When TiRuF₆ in R3̄, #148 is calculated with r2SCAN+U, the Ti 3d orbital occupancy per atom is 1.8, the barycentre of the filled part of the Ti 3d band referenced to the valence band edge Ev is -6.30 eV, the Ru 4d orbital occupancy per atom is 6.4, the barycentre of the filled part of the Ru 4d band referenced to the valence band edge Ev is -1.02 eV, the F 2p orbital occupancy per atom is 5.5 and the barycentre of the filled part of the F 2p band referenced to the valence band edge Ev is -6.24 eV.
We ran DFT (r2SCAN) on ScAm₃O₆ in R3̄, #148 and found that its Sc 3d orbital occupancy per atom is 1.2, its barycentre of the filled part of the Sc 3d band referenced to the valence band edge Ev is -4.53 eV, its Am 6d orbital occupancy per atom is 1.2, its barycentre of the filled part of the Am 6d band referenced to the valence band edge Ev is -4.55 eV, its Am 5f orbital occupancy per atom is 6.2 and its barycentre of the filled part of the Am 5f band referenced to the valence band edge Ev is -0.90 eV.
When KV₂TeO₈ in C2/m, #12 is calculated with DFT (r2SCAN), the Te 5p orbital occupancy per atom is 1.3, the EF-referenced center of mass of the occupied Te 5p partial DOS is -7.88 eV, the O 2p orbital occupancy per atom is 4.8 and the EF-referenced center of mass of the occupied O 2p partial DOS is -4.46 eV.
We ran r2SCAN+rVV10 on C₅H₅ClCuN₂O₃ in C2/c, #15 and found that its N 2p orbital occupancy per atom is 3.2, its barycentre of the filled part of the N 2p band referenced to the valence band edge Ev is -5.37 eV, its H 1s orbital occupancy per atom is 0.5, its barycentre of the filled part of the H 1s band referenced to the valence band edge Ev is -6.71 eV, its Cl 3p orbital occupancy per atom is 5.6 and its barycentre of the filled part of the Cl 3p band referenced to the valence band edge Ev is -1.47 eV.
When Rh₂Bi₅ in C2/c, #15 is calculated with r2SCAN+rVV10, the Rh 4d orbital occupancy per atom is 8.5, the EF-referenced center of mass of the occupied Rh 4d partial DOS is -2.42 eV, the Bi 6s orbital occupancy per atom is 1.9, the EF-referenced center of mass of the occupied Bi 6s partial DOS is -11.02 eV, the Bi 6p orbital occupancy per atom is 3.0 and the EF-referenced center of mass of the occupied Bi 6p partial DOS is -3.30 eV.
We ran DFT (r2SCAN) on Ni5Al3Ge2 in Cmcm and found that its Ni 3d orbital occupancy per atom is 8.9, its EF-referenced center of mass of the occupied Ni 3d partial DOS is -2.37 eV, its Al 3p orbital occupancy per atom is 2.3, its EF-referenced center of mass of the occupied Al 3p partial DOS is -4.31 eV, its Ge 4s orbital occupancy per atom is 1.4 and its EF-referenced center of mass of the occupied Ge 4s partial DOS is -9.48 eV.
When Zn2NiPaO6 in C2/c is calculated with r2SCAN+U, the Zn 3d orbital occupancy per atom is 9.9, the EF-referenced center of mass of the occupied Zn 3d partial DOS is -4.62 eV, the Ni 3d orbital occupancy per atom is 8.1, the EF-referenced center of mass of the occupied Ni 3d partial DOS is -3.40 eV, the Pa 6d orbital occupancy per atom is 1.6 and the EF-referenced center of mass of the occupied Pa 6d partial DOS is -3.65 eV.
We ran r2SCAN+rVV10 on C2H16N2Na4O16P4Zn in P-1 and found that its O 2p orbital occupancy per atom is 5.1, its barycentre of the filled part of the O 2p band referenced to the valence band edge Ev is -2.62 eV, its N 2p orbital occupancy per atom is 3.8, its barycentre of the filled part of the N 2p band referenced to the valence band edge Ev is -6.57 eV, its H 1s orbital occupancy per atom is 0.4 and its barycentre of the filled part of the H 1s band referenced to the valence band edge Ev is -6.42 eV.
We ran DFT (r2SCAN) on NaCe₃S₆ in Cmc2₁, #36 and found that its Ce 5d orbital occupancy per atom is 2.0, its Ce 4f orbital occupancy per atom is 1.0, its barycentre of the filled part of the Ce 4f band referenced to the valence band edge Ev is -1.12 eV, its S 3p orbital occupancy per atom is 4.6 and its barycentre of the filled part of the S 3p band referenced to the valence band edge Ev is -2.37 eV.
We ran r2SCAN+rVV10 on Ba₂ZnGeN in P2₁/m, #11 and found that its Ba 5p orbital occupancy per atom is 6.0, its EF-referenced center of mass of the occupied Ba 5p partial DOS is -12.84 eV, its Zn 3d orbital occupancy per atom is 9.9, its EF-referenced center of mass of the occupied Zn 3d partial DOS is -6.84 eV, its Ge 4s orbital occupancy per atom is 1.8 and its EF-referenced center of mass of the occupied Ge 4s partial DOS is -7.61 eV.
We ran DFT (r2SCAN) on Rh₃PdGe₄ in Pm, #6 and found that its Ge 4p orbital occupancy per atom is 2.6 and its EF-referenced center of mass of the occupied Ge 4p partial DOS is -3.73 eV.
We ran DFT (r2SCAN) on Ti₆VRh₅ in Cmmm, #65 and found that its Ti 3d orbital occupancy per atom is 2.8, its EF-referenced center of mass of the occupied Ti 3d partial DOS is -2.54 eV, its V 3d orbital occupancy per atom is 4.2, its EF-referenced center of mass of the occupied V 3d partial DOS is -1.18 eV, its Rh 4d orbital occupancy per atom is 8.3 and its EF-referenced center of mass of the occupied Rh 4d partial DOS is -3.69 eV.
We ran DFT (r2SCAN) on manganese germanium nitride in Pna2₁, #33 and found that its N 2p orbital occupancy per atom is 4.4 and its barycentre of the filled part of the N 2p band referenced to the valence band edge Ev is -4.10 eV.
We ran r2SCAN+rVV10 on C₁₅H₁₈N₂O in P1, #1 and found that its C 2p orbital occupancy per atom is 2.8, its barycentre of the filled part of the C 2p band referenced to the valence band edge Ev is -4.86 eV, its H 1s orbital occupancy per atom is 0.7, its barycentre of the filled part of the H 1s band referenced to the valence band edge Ev is -5.67 eV, its O 2p orbital occupancy per atom is 4.3 and its barycentre of the filled part of the O 2p band referenced to the valence band edge Ev is -4.07 eV.
When BaAgAuSiTe4 in C2 is calculated with r2SCAN+rVV10, the Si 3p orbital occupancy per atom is 2.5, the Te 5s orbital occupancy per atom is 1.8, the barycentre of the filled part of the Te 5s band referenced to the valence band edge Ev is -11.71 eV, the Te 5p orbital occupancy per atom is 4.6 and the barycentre of the filled part of the Te 5p band referenced to the valence band edge Ev is -3.19 eV.
We ran r2SCAN+rVV10 on CsAgCl₃ in I4/mmm, #139 and found that its Cs 5p orbital occupancy per atom is 6.0, its EF-referenced center of mass of the occupied Cs 5p partial DOS is -6.73 eV, its Ag 4d orbital occupancy per atom is 9.5, its EF-referenced center of mass of the occupied Ag 4d partial DOS is -3.65 eV, its Cl 3p orbital occupancy per atom is 5.6 and its EF-referenced center of mass of the occupied Cl 3p partial DOS is -2.34 eV.
When K₂CrSnBr₆ in P2₁/c, #14 is calculated with r2SCAN+U+rVV10, the Sn 5p orbital occupancy per atom is 1.5, the Br 4p orbital occupancy per atom is 5.5 and the barycentre of the filled part of the Br 4p band referenced to the valence band edge Ev is -3.39 eV.
When C₁₀H₁₆N₁₀OS₂ in P1̄, #2 is calculated with r2SCAN+rVV10, the N 2p orbital occupancy per atom is 3.6, the barycentre of the filled part of the N 2p band referenced to the valence band edge Ev is -5.66 eV, the S 3p orbital occupancy per atom is 4.4 and the barycentre of the filled part of the S 3p band referenced to the valence band edge Ev is -1.77 eV.
When Na₂CeCdO₄ in P2/m, #10 is calculated with DFT (r2SCAN), the O 2p orbital occupancy per atom is 5.0 and the barycentre of the filled part of the O 2p band referenced to the valence band edge Ev is -1.50 eV.
When SbN₂Se₂ in C2/m, #12 is calculated with r2SCAN+rVV10, the Se 4p orbital occupancy per atom is 4.3 and the EF-referenced center of mass of the occupied Se 4p partial DOS is -2.73 eV.
We ran DFT (r2SCAN) on La₄Ti₃O₁₂ in P1̄, #2 and found that its La 5d orbital occupancy per atom is 1.1, its barycentre of the filled part of the La 5d band referenced to the valence band edge Ev is -2.50 eV, its La 4f orbital occupancy per atom is 0.2, its barycentre of the filled part of the La 4f band referenced to the valence band edge Ev is -1.51 eV, its Ti 3d orbital occupancy per atom is 1.9 and its barycentre of the filled part of the Ti 3d band referenced to the valence band edge Ev is -3.05 eV.
We ran r2SCAN+rVV10 on RbCu₃Se₂ in P3̄m1, #164 and found that its Rb 4p orbital occupancy per atom is 6.0, its barycentre of the filled part of the Rb 4p band referenced to the valence band edge Ev is -11.12 eV, its Cu 3d orbital occupancy per atom is 9.8, its barycentre of the filled part of the Cu 3d band referenced to the valence band edge Ev is -2.19 eV, its Se 4p orbital occupancy per atom is 4.9 and its barycentre of the filled part of the Se 4p band referenced to the valence band edge Ev is -3.18 eV.
When SrGe₂Br₆ in P2₁/c, #14 is calculated with r2SCAN+rVV10, the Ge 4s orbital occupancy per atom is 1.9, the barycentre of the filled part of the Ge 4s band referenced to the valence band edge Ev is -6.12 eV, the Ge 4p orbital occupancy per atom is 1.7, the Br 4p orbital occupancy per atom is 5.4 and the barycentre of the filled part of the Br 4p band referenced to the valence band edge Ev is -2.23 eV.
We ran DFT (r2SCAN) on Ca₂IrZn₂ in C2/m, #12 and found that its Ir 5d orbital occupancy per atom is 8.8, its EF-referenced center of mass of the occupied Ir 5d partial DOS is -2.16 eV, its Zn 3d orbital occupancy per atom is 10 and its EF-referenced center of mass of the occupied Zn 3d partial DOS is -7.28 eV.
We ran r2SCAN+rVV10 on Cs₃NaAg₂As₂ in Pm, #6 and found that its Cs 5p orbital occupancy per atom is 6.0, its barycentre of the filled part of the Cs 5p band referenced to the valence band edge Ev is -9.40 eV, its Ag 4d orbital occupancy per atom is 9.8, its barycentre of the filled part of the Ag 4d band referenced to the valence band edge Ev is -3.97 eV, its As 4s orbital occupancy per atom is 1.8 and its barycentre of the filled part of the As 4s band referenced to the valence band edge Ev is -9.53 eV.
We ran DFT (r2SCAN) on Zr₃InCN in P3̄m1, #164 and found that its Zr 4d orbital occupancy per atom is 2.7, its EF-referenced center of mass of the occupied Zr 4d partial DOS is -2.92 eV, its In 5s orbital occupancy per atom is 1.2, its EF-referenced center of mass of the occupied In 5s partial DOS is -5.40 eV, its In 5p orbital occupancy per atom is 2.2 and its EF-referenced center of mass of the occupied In 5p partial DOS is -2.42 eV.
We ran DFT (r2SCAN) on Na₃In₂RhO₆ in C2/m, #12 and found that its O 2p orbital occupancy per atom is 5.0 and its barycentre of the filled part of the O 2p band referenced to the valence band edge Ev is -3.26 eV.
We ran DFT (r2SCAN) on SrTiSiO₅ in C2/c, #15 and found that its Ti 3d orbital occupancy per atom is 1.9, its barycentre of the filled part of the Ti 3d band referenced to the valence band edge Ev is -2.99 eV, its Si 3p orbital occupancy per atom is 0.9, its barycentre of the filled part of the Si 3p band referenced to the valence band edge Ev is -3.93 eV, its O 2p orbital occupancy per atom is 5.1 and its barycentre of the filled part of the O 2p band referenced to the valence band edge Ev is -2.20 eV.
When CaRhPdIn in F-43m is calculated with DFT (r2SCAN), the In 5p orbital occupancy per atom is 2.2 and the EF-referenced center of mass of the occupied In 5p partial DOS is -2.97 eV.
When Y₂Fe₃Al₉ in C2/c, #15 is calculated with DFT (r2SCAN), the Y 4d orbital occupancy per atom is 2.4, the EF-referenced center of mass of the occupied Y 4d partial DOS is -2.27 eV, the Fe 3d orbital occupancy per atom is 7.0, the EF-referenced center of mass of the occupied Fe 3d partial DOS is -1.91 eV, the Al 3p orbital occupancy per atom is 2.2 and the EF-referenced center of mass of the occupied Al 3p partial DOS is -3.35 eV.
When LaRhGe in P2₁/c, #14 is calculated with DFT (r2SCAN), the La 5d orbital occupancy per atom is 2.1, the EF-referenced center of mass of the occupied La 5d partial DOS is -2.15 eV, the La 4f orbital occupancy per atom is 0.2, the EF-referenced center of mass of the occupied La 4f partial DOS is -1.71 eV, the Rh 4d orbital occupancy per atom is 8.3 and the EF-referenced center of mass of the occupied Rh 4d partial DOS is -2.52 eV.
When Pd₅Pt₅Al₂ in C2/m, #12 is calculated with DFT (r2SCAN), the Pd 4d orbital occupancy per atom is 9.3, the EF-referenced center of mass of the occupied Pd 4d partial DOS is -2.90 eV, the Pt 5d orbital occupancy per atom is 9.0, the EF-referenced center of mass of the occupied Pt 5d partial DOS is -3.15 eV, the Al 3p orbital occupancy per atom is 2.1 and the EF-referenced center of mass of the occupied Al 3p partial DOS is -4.60 eV.